With HSE06 hybrid DFT, we obtain for FePt3Zn2 in P4/mmm a calculated Eg of 0.0 eV. Calculations on Zr2Ti3Ge4 in P21/c with PET-OMat-S (machine-learned potential) yield a lowest optical phonon frequency at Γ (imaginary shown as negative) of 101.1 cm⁻¹. Calculations on Ca4HfPtO8 in P2/m (under biaxial strain of -4.5% in the (010) plane, other dimensions fixed) with DFT (PBEsol) yield a 50th-percentile optical transition energy of 7.895 eV, a strain-induced change in total energy of 56.51 meV per atom and an average in-plane stress (σxx + σyy)/2 (tensile > 0) of -17.11 GPa. With r2SCAN meta-GGA, we obtain for YAg2Ga2 in I4/mmm a heat of formation of -0.4 eV per atom.